Simulation summary

Calculations on Zn₂SnO₄ (P₄₁₂₂), with 6.25% of Zn replaced by In (1.5 × 10^21 cm^-3) (periodic array of neutral dopants, site beside 6 O, at the undoped r2SCAN lattice, site symmetry 2, no spin-orbit coupling) with r2SCAN (remark: not checked against measurements; another form is close in energy, and other methods may prefer it) yield a number of free electrons per dopant of 1.